DFT results

interfacial diffusion of Ag at the Cu(111)/TaN(0001) coincidence interface with Ta-terminated WC-type TaN, periodic interface cell with 4:3 surface cells, 30° between the lattices, TaN strain -0.6% × -0.6% | DFT-r2SCAN (remark: this method missed its lab check; an idealized interface) | energy of the substitutional Ag above the most stable state of Ag there: 0.00 eV | energy of the pair of substitutional Ag and a vacancy on Cu sites above the most stable state of Ag there: 0.41 eV